DFT results

At the DFT (r2SCAN) level, ScMg (space group P4/nmm) shows a CIELAB lightness of 82, a CIELAB a* of -3, a CIE b* of 5 and a C* of 6.
According to DFT (r2SCAN), LaMgNiGe2 (space group No. 129) has a CIELAB lightness of 77, a CIELAB a* of -2, a CIE b* of 4 and a C* of 5.
At the DFT (r2SCAN) level, TaNiAs2 (space group P-3m1) shows a CIELAB lightness of 79, a CIELAB a* of 2, a CIE b* of 3 and a C* of 4.
At the r2SCAN+rVV10 level, wurtzite mercury selenide (space group No. 186) shows a CIELAB lightness of 62, a CIELAB a* of 0.00, a CIE b* of -1 and a C* of 1.
According to DFT (r2SCAN), ScNi2Zn3 (space group No. 191) has a CIELAB lightness of 76, a CIELAB a* of -2, a CIE b* of -2 and a C* of 2.
At the DFT (r2SCAN) level, Mg4Pd2Ga5 (space group No. 10) shows a CIELAB lightness of 90, a CIELAB a* of 1, a CIE b* of 0.00 and a C* of 1.
According to r2SCAN+rVV10, La8Ge3SbTe4 (space group No. 166) has a CIELAB lightness of 64, a CIELAB a* of -2, a CIE b* of -2 and a C* of 3.
According to DFT (r2SCAN), MnFeGe (space group No. 189) has a CIELAB lightness of 80, a CIELAB a* of -1, a CIE b* of 4 and a C* of 5.
At the DFT (r2SCAN) level, ZrNi2B2 (space group No. 36) shows a CIELAB lightness of 79, a CIELAB a* of -1, a CIE b* of 8 and a C* of 8.
At the r2SCAN+rVV10 level, BaCaBi (space group No. 129) shows a CIELAB lightness of 65, a CIELAB a* of -2, a CIE b* of -7 and a C* of 7.
At the DFT (r2SCAN) level, Mg12PdIn3 (space group No. 123) shows a CIELAB lightness of 92, a CIELAB a* of 2, a CIE b* of 1 and a C* of 2.
At the DFT (r2SCAN) level, Ba2Ag3GaGe4 (space group No. 115) shows a CIELAB lightness of 75, a CIELAB a* of -2, a CIE b* of 1 and a C* of 2.
According to DFT (r2SCAN), L21 ErAg2In has a CIELAB lightness of 81, a CIELAB a* of -3, a CIE b* of 8 and a C* of 9.
At the DFT (r2SCAN) level, Ce3YN4 (space group No. 65) shows a CIELAB lightness of 64, a CIELAB a* of -12, a CIE b* of 12 and a C* of 17.
At the DFT (r2SCAN) level, SrIrAgGe (space group No. 129) shows a CIELAB lightness of 74, a CIELAB a* of 7, a CIE b* of 6 and a C* of 9.
At the DFT (r2SCAN) level, TiPdZn2 (space group No. 216) shows a CIELAB lightness of 73, a CIELAB a* of 5, a CIE b* of 6 and a C* of 8.
According to DFT (r2SCAN), BaGa2Sn2 (space group No. 139) has a CIELAB lightness of 82, a CIELAB a* of -4, a CIE b* of -5 and a C* of 6.
According to DFT (r2SCAN), Ta5RhIr4 (space group No. 123) has a CIELAB lightness of 76, a CIELAB a* of -3, a CIE b* of -6 and a C* of 7.
At the DFT (r2SCAN) level, ZrTaB2 (space group No. 38) shows a CIELAB lightness of 74, a CIELAB a* of 1, a CIE b* of 6 and a C* of 6.
According to DFT (r2SCAN), SrAgAuZn2 (space group No. 44) has a CIELAB lightness of 89, a CIELAB a* of 2, a CIE b* of 3 and a C* of 4.
According to r2SCAN+rVV10, CaIr4Bi12 (space group No. 204) has a CIELAB lightness of 81, a CIELAB a* of 0.00, a CIE b* of 1 and a C* of 1.
At the DFT (r2SCAN) level, Y4PtSe3 (space group No. 139) shows a CIELAB lightness of 60, a CIELAB a* of 6, a CIE b* of 2 and a C* of 6.
According to r2SCAN+rVV10, AgSnTeSe4 (space group Imma) has a CIELAB lightness of 73, a CIELAB a* of 0.00, a CIE b* of -4 and a C* of 4.
According to DFT (r2SCAN), CaPd4P3 (space group P4/mmm) has a CIELAB lightness of 68, a CIELAB a* of 7, a CIE b* of 8 and a C* of 11.